Computed values

α-Ta3P by r²SCAN → shear modulus 97 GPa, Young's modulus 254 GPa
Cu3BiS4 in Pmn2_1, #31 by r²SCAN → shear modulus 16 GPa, Young's modulus 46 GPa
ZnCeGe2 in I4/mmm, #139 by r²SCAN → shear modulus 40 GPa, Young's modulus 99 GPa
zincblende GeSi by r²SCAN → shear modulus 64 GPa, Young's modulus 153 GPa
InAgZr in P-6m2, #187 by r²SCAN → shear modulus 54 GPa, Young's modulus 138 GPa
ZnCdMg2O4 in I-42m, #121 by r²SCAN → shear modulus 38 GPa, Young's modulus 102 GPa
Zr2Ge3 in Immm, #71 by r²SCAN → shear modulus 77 GPa, Young's modulus 190 GPa
Ti3CuN in Cmcm by r²SCAN → shear modulus 95 GPa, Young's modulus 241 GPa
La4N3F in Cmmm, #65 by r2SCAN+rVV10 → shear modulus 62 GPa, Young's modulus 160 GPa
Al2GeSe in I-42d by r²SCAN → shear modulus 36 GPa, Young's modulus 90 GPa
AlTa3C in Cmcm, #63 by r²SCAN → shear modulus 109 GPa, Young's modulus 281 GPa
SnPd2Y in Fm-3m, #225 by PBEsol → shear modulus 23 GPa, Young's modulus 66 GPa
KSbTe2 in R-3m, #166 by r2SCAN+rVV10 → shear modulus 18 GPa, Young's modulus 46 GPa
AlCdSbS in Cc, #9 by r2SCAN+rVV10 → shear modulus 23 GPa, Young's modulus 61 GPa
wurtzite-stannite SnCdCu2Se4 by r²SCAN → shear modulus 22 GPa, Young's modulus 58 GPa
ZnCaSi in P6_3/mmc, #194 by r2SCAN+rVV10 → shear modulus 50 GPa, Young's modulus 119 GPa
ZnHf3N2 in P63/mmc by r²SCAN → shear modulus 98 GPa, Young's modulus 250 GPa
ScBaO3 in Pm-3m, #221 by PBEsol → shear modulus 54 GPa, Young's modulus 143 GPa
Ge7F16 in Cc, #9 by r²SCAN → shear modulus 10 GPa, Young's modulus 25 GPa
Li3CaAg2 in C2/m by r²SCAN → shear modulus 12 GPa, Young's modulus 32 GPa
Al2ZrMg in P4/mmm, #123 by r²SCAN → shear modulus 75 GPa, Young's modulus 177 GPa
Na2B2Se7 in C2/c, #15 by r²SCAN → shear modulus 10 GPa, Young's modulus 26 GPa
IrMoTi2 in Fm-3m, #225 by LDA → shear modulus 99 GPa, Young's modulus 260 GPa
Ru5FeCa24O36 in P-3, #147 by r²SCAN → shear modulus 61 GPa, Young's modulus 156 GPa